hexagonal InHf3N2 (P63/mmc) by GGA-PBEsol -> volume 15 Å³/atom
orthorhombic Zr2Co2Zn (Immm) by BEEF-vdW -> magnetic moment 0.0 μB/atom